First-principles data

1. Ca2TiSnO6 (space group P4/mmm): RPBE (remark: doubtful: it includes the strain energy of another functional's geometry) formation energy -2.4 eV/atom
2. PtPdMn₄ (space group No. 166): RPBE (remark: not the ground state) density of states within about 0.2 eV of the Fermi level 0.802 states/eV per atom, spin polarisation near the Fermi level -59.53 %, largest spin moment on one atom 3.938 μB
3. ordered AlSb₀.₂₅As₀.₇₅ (space group No. 25): PET-OMat-S (machine-learned potential) volume 25 Å³/atom
4. AgNiAu₂ (space group No. 25), at 16 GPa: GGA-PBEsol density of states within about 0.2 eV of the Fermi level 0.651 states/eV per atom, mean Fermi velocity 4.275 10⁵ m/s